First-principles data

Compound; Symmetry; System; Theory; Result
3R-MoS2; R3m; Ag on Mo's site; r2SCAN+rVV10; "Bader charge of the Ag atom (defect charge +1) 0.45 e; Bader charge of the Ag atom (defect charge 0) 0.49 e; Bader charge of the Ag atom (defect charge -1) 0.49 e; Bader charge of the Ag atom (defect charge -2) 0.48 e"
Al7BN8; #8; silver-for-boron substitution (AgB), an ordered alloy; r²SCAN; "Bader charge of the Ag atom (defect charge -1) 0.57 e; Bader charge of the Ag atom (defect charge -2) 0.35 e"
rocksalt PbSe; #225; silver-for-lead substitution (AgPb); r2SCAN+rVV10; Bader charge of the Ag atom (defect charge -1) 0.39 e